Simulation summary

Compound  Space group  System  Method  Calculated energy gap [eV]
TiNiCu4Al2  Pmmm, no. 47  under biaxial strain of +2% in the (010) plane  DFT-HSE06  0.00
BaSnSb2O8  C2/m, no. 12  -  GW (G₀W₀@r²SCAN)  4.18
MnAc2O4  I4/mmm  -  DFT-PBEsol  0.00
CoPdAuAgSn4  Cm, no. 8  -  DFT-HSE06  0.00
VPd2  Immm, no. 71  under biaxial strain of -1% in the (010) plane  DFT-r2SCAN  0.00
Na4Y2ScInS8  C2/m, no. 12  under biaxial strain of +2% in the (100) plane  DFT-HSE06  2.16
Ti3RuZn2  P4/mmm, no. 123  uniaxial strain ε = +1% along [001]  WC  0.00
CaLiGa3  I-4m2  -4.5% uniaxial strain along [100]  DFT (LDA)  0.00
HgInAs  C2/m  -  DFT-HSE06  0.00
AsAl4B3N8  P3m1, no. 156  -  DFT (LDA)  0.53
LaPtSn2  P2_1/m, no. 11  -  MN15-L  0.00
ordered Ti5Ta0.5Nb0.5  C2/m, no. 12  +3.6% equibiaxial strain in (001), other strain components zero  HSE12s  0.00